Calculated properties

crystal	space group	system	functional	remark	result
Ba6IrPtAu2	R3	-	r2SCAN	-	C<sub>11</sub> 37.2 GPa; C<sub>12</sub> 20.9 GPa; C<sub>13</sub> 21.1 GPa; C<sub>33</sub> 37.1 GPa; C<sub>44</sub> 12.4 GPa; C<sub>14</sub> -0.9 GPa
Eu<sub>2</sub>NiO<sub>4</sub> (europium nickel oxide)	I4/mmm, #139	-	HSE06	-	magnitude of the largest Eu magnetic moment within atomic spheres 6.03 μ_B; magnitude of the largest Ni magnetic moment within atomic spheres 1.47 μ_B; magnitude of the largest O magnetic moment within atomic spheres 0.11 μ_B
LiAgSe (lithium silver selenide)	Pmn2<sub>1</sub>, #31	-	r2SCAN	-	volume 20.1 Å³/atom
V<sub>2</sub>Zn<sub>3</sub>Pb<sub>3</sub>TeO<sub>14</sub>	P321, #150	-	r2SCAN	-	effective mass of electrons in the (001) plane 0.74 m_0; electron effective mass along the c axis 0.58 m_0
intermetallic Sr<sub>2</sub>InAl	Amm2, #38	-	r2SCAN	-	g(E<sub>F</sub>) 0.55 per eV per atom
CeCrZrO<sub>6</sub> (cerium chromium zirconium oxide)	P4<sub>2</sub>nm, #102	-	r2SCAN+U	-	Zr 4d electron count per atom (filled states) 1.7; Zr 4d-band center vs. VBM (occupied states) -3.35 eV; O 2p electron count per atom (filled states) 4.8; O 2p-band center vs. VBM (occupied states) -2.50 eV
TaFe<sub>3</sub>B<sub>2</sub> (tantalum iron boride)	P6/mmm, #191	-	r2SCAN	-	density of states at the Fermi level with spin-orbit coupling 0.46 per eV per atom; atomisation energy per atom including spin-orbit effects 5.79 eV atom⁻¹
2H-NbSe2	P63/mmc	-	HSE06	-	magnitude of the largest Nb magnetic moment within atomic spheres 0.61 μ_B
LaMg<sub>2</sub>InGe (lanthanum magnesium indium germanide)	I4mm, #107	-	r2SCAN	-	orbital-resolved DOS at E<sub>F</sub> for La 5d (eV⁻¹ per La atom) 0.87; orbital-resolved DOS at E<sub>F</sub> for La 4f (eV⁻¹ per La atom) 0.11; orbital-resolved DOS at E<sub>F</sub> for In 5s (eV⁻¹ per In atom) 0.087; orbital-resolved DOS at E<sub>F</sub> for In 5p (eV⁻¹ per In atom) 0.44; orbital-resolved DOS at E<sub>F</sub> for Ge 4s (eV⁻¹ per Ge atom) 0.055; orbital-resolved DOS at E<sub>F</sub> for Ge 4p (eV⁻¹ per Ge atom) 0.22
EuAgTiO4	Pbcm	-	r2SCAN	-	L* (CIELAB colour) 48; a* value 1; b* (CIELAB color) -3; chroma C* 3
NiBaIO<sub>6</sub>	P312, #149	-	r2SCAN	-	electron effective mass m<sub>n</sub>* (density of states) 6.4 m_0; conduction-band effective DOS at 300 K 4.1e+20 cm⁻³; CB1–CB2 separation within the CBM spin channel 2.18 eV; energy of the opposite-spin conduction band minimum above the CBM 0.94 eV; hole effective mass m<sub>h</sub>* 5.5 m_0; density of states effective mass of holes 3.8 m_0
intermetallic RuRhAl<sub>2</sub>	Fm-3m, #225	99Ru Mössbauer effect	r2SCAN	-	Ru Mössbauer shift δ (w.r.t. Ru metal) -0.45 mm/s; quadrupolar coupling constant at the Ru nucleus 0.00 mm/s
Na<sub>2</sub>UZrN<sub>4</sub> (sodium uranium zirconium nitride)	P2/m, #10	-	r2SCAN	-	conduction-band effective mass along b 1.3 m_0; effective electron mass at 9° to the a direction 2.4 m_0; effective mass of electrons at an angle of 9° to the normal of the ab plane 9.3 m_0
intermetallic Sc<sub>2</sub>NiIn	P4/mmm, #123	-	r2SCAN	-	shortest Sc–Ni distance 2.74 angstrom; shortest Sc–In distance 3.13 angstrom
intermetallic MgHfNiPt	F-43m, #216	-	r2SCAN	-	density of states at the Fermi level with spin-orbit coupling 0.45 per eV per atom; atomisation energy per atom including spin-orbit effects 5.07 eV atom⁻¹
Ba2RuO3	Immm	-	r2SCAN	With all its spins parallel, the crystal lies 26 meV per spin above this order in r2SCAN, which is far less than in the model. So its spins don't follow the model, and none of these values can be relied on	mean Ru spin magnetic moment including the spin polarization it induces 1.59 μ_B